Computed values

Calculations on the GaAs/Ge(001) interface containing Cu interstitials (1.55×10¹⁴ cm⁻²) with HSE06 (remark: another sort of site lies lower) yield a segregation energy from bulk Ge of -0.09 eV, an interface segregation energy with respect to a bulk-like site in GaAs of -0.33 eV and a dopant energy difference (GaAs interior minus Ge interior) of 0.24 eV.

With r2SCAN, we obtain for Ti in place of Si at the interface of SiO2 on Si(001), abrupt model (1.69×10¹⁴ per cm²) (remark: another sort of site lies lower; an idealized interface; this method failed its lab check) a segregation energy from bulk Si of -2.79 eV and an electron potential energy step due to the dopant, SiO2 side minus Si side of 0.00 eV.

With HSE06, we obtain for Ir in place of Ti at the interface of C49-TiSi2(131) on Si(111) (1.3×10¹⁴ per cm²) (remark: another sort of site lies lower; an idealized interface; the same calculation in r2SCAN failed its lab check) a segregation energy E_seg referenced to C49-TiSi2 bulk (negative = favors interface) of -2.44 eV and a change in n-type Schottky barrier height (doped − undoped) of -0.14 eV.

With r2SCAN, we obtain for substitutional Ga on Ge or Si sites at the Si0.5Ge0.5/Si(110) interface (1.19×10¹⁴ cm⁻²) (remark: the alloy is an ordered stand-in) a segregation energy from bulk Si of -0.25 eV, an interface segregation energy with respect to a bulk-like site in Si0.5Ge0.5 of 0.04 eV and a dopant energy difference (Si0.5Ge0.5 interior minus Si interior) of -0.29 eV.